At the r2SCAN meta-GGA level, Ac<sub>3</sub>GeS<sub>2</sub> in I4/mmm, tetragonal shows a G of 35 GPa and a Young's modulus of elasticity of 90 GPa.

At the r2SCAN meta-GGA level, the (001) surface of Sc7O6N2 in P-1 shows a surface energy of 1.5 J m-2.

At the r2SCAN+U+rVV10 level, nickel platinum gallium sulfide (Ni<sub>7</sub>PtGa<sub>16</sub>S<sub>32</sub>) in C2/m, monoclinic shows a D<sub>calc</sub> of 4.14 g/cm3.

According to r2SCANh, PdCd15Ge8Si8P32 in P-4 has a calculated E<sub>gap</sub> of 0.7 eV.

At the HSE06+D3 level, BeAlPTe in R3m, rhombohedral shows a calculated E<sub>gap</sub> of 2.2 eV.

According to r2SCAN meta-GGA, H<sub>i</sub> in B31 nickel monosilicide has a binding energy of a single interstitial H atom of -1.09 eV, a relaxation volume of one H interstitial of 2.4 Å^3 and a total magnetic moment of the cell with one extra H atom relative to the pristine cell of 0.00 μB.

At the r2SCAN+rVV10 level, the (001) facet of lead thorium oxide (Pb<sub>2</sub>ThO<sub>4</sub>) in I4/mmm, tetragonal (against: GaAs) shows an E<sub>vac</sub> − E<sub>VBM</sub> (semilocal DFT) of 4.49 eV and a semilocal EA of 2.20 eV.

According to r2SCAN meta-GGA, CoRuAs in P-62m has a maximum local magnetic moment of 1.19 μB, a μ<sub>0M</sub> of 0.52 T, an unsigned degree of spin polarisation at E<sub>F</sub> of 2 % and an energy advantage of parallel spin alignment over the best alternative arrangement of 26 meV per magnetic atom.

According to r2SCAN+rVV10, Ba4PdSe3 in P-6m2 has an atomic volume of 35 Å^3/atom.

At the r2SCAN meta-GGA level, molybdenum nickel boride (Mo<sub>3</sub>Ni<sub>20</sub>B<sub>6</sub>) in Fm-3m, cubic shows a D<sub>calc</sub> of 8.90 g/cm3, a decomposition energy ΔE<sub>d</sub> (compound minus competing phases) of 1 meV atom⁻¹, a cohesive energy of 5.30 eV/atom and a Fermi-level density of states of 0.62 per eV per atom.

At the r2SCAN+rVV10 level, C<sub>5</sub>H<sub>6</sub>O<sub>2</sub>N<sub>2</sub> in Ibam, orthorhombic shows a bulk modulus of 17 GPa.

At the r2SCAN meta-GGA level, LuO(OH) in Pnma shows a G of 39 GPa and a Young's modulus of elasticity of 87 GPa.

At the r2SCAN meta-GGA level, Ag7(SeO4)4 in C2 shows an enthalpy of formation of -0.5 eV/atom.

According to HSE06 hybrid DFT, Ca<sub>2</sub>GaSbO<sub>6</sub> in P2<sub>1</sub>/c, monoclinic has a calculated E<sub>gap</sub> of 4.4 eV.

According to r2SCAN meta-GGA, magnesium selenide in P6<sub>3</sub>/mmc, hexagonal has a D<sub>calc</sub> of 3.48 g/cm3 and a decomposition energy ΔE<sub>d</sub> (compound minus competing phases) of 47 meV atom⁻¹. Experiment gives MgSe (phase not stated) a density of 4.21 g/cm³.

At the r2SCAN meta-GGA level, intermetallic Co<sub>2</sub>ZrAl in Fm-3m, cubic shows a D<sub>calc</sub> of 6.98 g/cm3, a decomposition energy ΔE<sub>d</sub> (compound minus competing phases) of -86 meV atom⁻¹, a cohesive energy of 5.20 eV/atom and a Fermi-level density of states of 0.24 per eV per atom.

At the r2SCANh level, Ga4SnO8 in C2/m shows a calculated E<sub>gap</sub> of 3.9 eV.

At the r2SCAN+rVV10 level, BaAl2As2 in P63/mmc shows an enthalpy of formation of -0.8 eV/atom.

At the r2SCAN+rVV10 level, bismuth chromium oxide (Bi<sub>2</sub>Cr<sub>5</sub>O<sub>18</sub>) in P1, triclinic shows a D<sub>calc</sub> of 4.19 g/cm3, a decomposition energy ΔE<sub>d</sub> (compound minus competing phases) of 50 meV atom⁻¹ and a cohesive energy of 4.64 eV/atom.

At the r2SCAN meta-GGA level, AgCu<sub>2</sub>SbSe<sub>4</sub> in I-42m, tetragonal shows a bulk modulus of 59 GPa.

According to HSE06 hybrid DFT, Ba3Sr2Sn4O13 in P4/mmm has a calculated direct gap E<sub>g</sub>^dir of 3.24 eV and a calculated E<sub>g</sub> (with SOC) of 2.90 eV.

At the r2SCAN meta-GGA level, neutral V<sub>N</sub> in ordered Hf<sub>0.125</sub>Ti<sub>0.875</sub>N in Fm-3m, cubic shows a M<sub>tot</sub>(with vacancy) − M<sub>tot</sub>(pristine) of 0.00 μB.

According to r2SCAN+rVV10, K<sub>4</sub>Zn<sub>4</sub>H<sub>6</sub>Te<sub>3</sub> in Cmc2<sub>1</sub>, orthorhombic has a total magnetic moment per atom of 0.0 μB per atom.

At the a search for hops corrected in HSE06 (with a learned potential, which alone relaxed some or all structures) level, Ni8Cr2O11 in P-1 shows a HSE06 migration barrier of interstitial Cu along the lowest-energy path of 4.81 eV.

At the r2SCAN+rVV10 level, intermetallic RhPd<sub>3</sub>Bi<sub>8</sub> in R-3, rhombohedral shows an enthalpy of formation of -0.2 eV/atom.

According to r2SCAN+rVV10, intermetallic CaAgBi<sub>2</sub> in P4/nmm, tetragonal has a total magnetic moment per atom of 0.0 μB per atom.

At the r2SCAN meta-GGA level, the (001) facet of K<sub>2</sub>Sb<sub>4</sub>O<sub>11</sub> in C2/m, monoclinic (on: anion) shows a H adsorption energy at an anion site of -1.50 eV.

At the r2SCAN meta-GGA level, the (0001) facet of CaSiTeO<sub>6</sub> in P6<sub>3</sub>22, hexagonal shows a surface energy of 1.1 J m-2.

At the r2SCAN meta-GGA level, cobalt silicide (Co<sub>5</sub>Si) in P-3m1, trigonal shows a total magnetic moment per atom of 1.4 μB per atom.

At the r2SCAN meta-GGA level, KAcN2H2 in R-3m shows a calculated E<sub>gap</sub> of 2.2 eV.

At the r2SCAN+rVV10 level, cesium yttrium titanium oxide (CsYTi<sub>2</sub>O<sub>6</sub>) in P4/mmm, tetragonal shows a Wulff-averaged surface energy of 0.69 J m-2, a largest {hkl} Wulff area fraction of 53 %, an equilibrium morphology flatness of 2.1, an elongation of the Wulff shape of 1, a particle sphericity from the Wulff construction of 0.84 and a formation energy of a 5 nm nanoparticle of -3.269 eV/atom.

At the r2SCAN+rVV10 level, KSiTe<sub>2</sub> in I-42m, tetragonal shows a total magnetic moment per atom of 0.0 μB per atom.